Simulation summary

| Formula | Symmetry | System | Functional | Remark | Result |
|---|---|---|---|---|---|
| SnHgCu$_2$Te$_4$ | I$\bar{4}$2m, no. 121 | (001)-plane biaxial strain: +2.25% | DFT-r2SCAN | - | energy relative to the unstrained cell 5.013 meV/atom; mean in-plane stress, positive in tension 1.149 GPa |
| 3R-molybdenum ditelluride | - | (0001)-plane biaxial strain: +1.5% | DFT (LDA) | - | energy relative to the unstrained cell 5.063 meV/atom; mean in-plane stress, positive in tension 2.251 GPa |
| CNH$_6$F | R3m, no. 160 | (0001)-plane biaxial strain: +1% | PBEsol+D3(BJ) | - | energy relative to the unstrained cell 0.242 meV/atom; mean in-plane stress, positive in tension 0.497 GPa |
| 2H-tungsten disulfide | - | uniaxial ε_[1$\bar{1}$00] = -4.5%, ε$_⊥$ = 0 | r2SCAN+rVV10 | - | energy relative to the unstrained cell 32.71 meV/atom; uniaxial stress, positive in tension -13.33 GPa |
| Au (gold) | Fm$\bar{3}$m, no. 225 | uniaxially strained by -0.75% along [111] | WC | doubtful: the k-mesh, or the interpolation on it, may be too coarse | energy relative to the unstrained cell -0.130 meV/atom; uniaxial stress, positive in tension -0.321 GPa |
| ordered Hf$_{0.2}$Zr$_{0.8}$Se$_2$ | P$\bar{3}$m1, no. 164 | uniaxially strained by +1% along [11$\bar{2}$0] | r2SCAN+rVV10 | - | energy relative to the unstrained cell 0.877 meV/atom; uniaxial stress, positive in tension 1.094 GPa |
| zinc-blende CdTe | F-43m | -2% biaxial strain in the (110) plane | DFT (LDA) | - | energy relative to the unstrained cell 5.913 meV/atom; mean in-plane stress, positive in tension -1.406 GPa |
| BeHF | I2$_1$2$_1$2$_1$, no. 24 | -3% equibiaxial strain in (100), other strain components zero | rVV10 | - | energy relative to the unstrained cell 5.223 meV/atom; mean in-plane stress, positive in tension -2.296 GPa |
| ordered Hf$_{0.2}$Zr$_{0.8}$S$_{0.6}$Se$_{1.4}$ | P3m1, no. 156 | uniaxially strained by +1% along [11$\bar{2}$0] | rVV10 | - | energy relative to the unstrained cell 0.817 meV/atom; uniaxial stress, positive in tension 1.037 GPa |
| ordered Cd$_{0.375}$Hg$_{0.25}$Zn$_{0.375}$S | P3m1, no. 156 | (0001)-plane biaxial strain: -2% | DFT-PBEsol | - | energy relative to the unstrained cell 5.907 meV/atom; mean in-plane stress, positive in tension -2.107 GPa |
| Mo$_2$YLaN$_6$ | Pm, no. 6 | uniaxially strained by -2.4% along [001] | MACE-MPA-0+D3(BJ) (machine-learned potential) | - | energy relative to the unstrained cell 2.641 meV/atom; uniaxial stress, positive in tension -2.255 GPa |
| t-zirconia | - | uniaxially strained by +1% along [100] | PET-MAD-S 1.6+D3(BJ) (machine-learned potential) | - | energy relative to the unstrained cell 0.957 meV/atom; uniaxial stress, positive in tension 2.638 GPa |
| Ga4BAs5 | I-4m2 | +1% uniaxial strain along [100] | DFT-r2SCAN | - | energy relative to the unstrained cell 0.877 meV/atom; uniaxial stress, positive in tension 1.339 GPa |
| ilmenite-type magnesium metagermanate | - | uniaxially strained by -2% along [0001] | DFT-PBEsol | - | energy relative to the unstrained cell 3.230 meV/atom; uniaxial stress, positive in tension -5.280 GPa |
| ordered Mg$_{0.25}$Cd$_{0.25}$Zn$_{0.5}$Se$_{0.5}$S$_{0.5}$ | C2, no. 5 | -2.25% equibiaxial strain in (001), other strain components zero | MACE-MPA-0 (machine-learned potential) | - | energy relative to the unstrained cell 9.757 meV/atom; mean in-plane stress, positive in tension -3.029 GPa |
| stannite Cu2HgSiTe4 | I-42m | +3% biaxial strain in the (110) plane | DFT-r2SCAN | - | energy relative to the unstrained cell 14.93 meV/atom; mean in-plane stress, positive in tension 2.748 GPa |